First-principles data

formula & symmetry & method & elastic shear modulus [GPa] & Young's modulus E [GPa] & Poisson's coefficient ν & density [g/cm³] & hydrostatic bulk modulus [GPa] & universal anisotropy index (5G_V/GR + KV/KR − 6) & experiment \\
\hline
Ba5Sb3 & P63/mcm & r²SCAN+rVV10 & 14.6 & 37.5 & 0.28 & 5.15 & 27.0 & 1.3 & density 5.25 g/cm³ (Mn5Si3 type, X-ray diffraction) \\
Nb5Te4 & I4/m & r²SCAN & 41.1 & 105 & 0.28 & 8.11 & 76.5 & 1.3 & - \\
NiCu2Sn4 & C2/m & r²SCAN & 42.3 & 110 & 0.30 & 8.28 & 89.6 & 0.54 & - \\
Y2NiPt3In2 & P3m1 & r²SCAN & 39.1 & 106 & 0.36 & 11.1 & 125 & 0.30 & - \\
Ba5Sn3 & I4/mcm & r²SCAN & 14.6 & 36.2 & 0.23 & 4.90 & 22.2 & 0.36 & - \\
LaPt4Ga & Cmmm & r²SCAN & 52.7 & 143 & 0.36 & 14.9 & 172 & 1.5 & - \\
La4YSc3Se8 & R-3m & r²SCAN & 36.3 & 94.2 & 0.30 & 5.93 & 78.0 & 3.0 & - \\
Ta5Rh & C2/m & r²SCAN & 87.0 & 231 & 0.33 & 16.2 & 223 & 0.04 & - \\
Er(IO3)3·2H2O & P-1 & r²SCAN+rVV10 & 22.4 & 56.9 & 0.27 & 5.23 & 39.8 & 0.64 & - \\
Sr2AuF6 & Cmce & r²SCAN & 26.9 & 71.5 & 0.33 & 5.60 & 69.1 & 0.06 & - \\
TaTe4 & P4/ncc & r²SCAN+rVV10 & 26.0 & 64.9 & 0.25 & 7.76 & 42.8 & 1.2 & - \\
Ho2Mn12P7 & P-6 & r²SCAN & 78.6 & 182 & 0.16 & 6.81 & 88.6 & 0.06 & - \\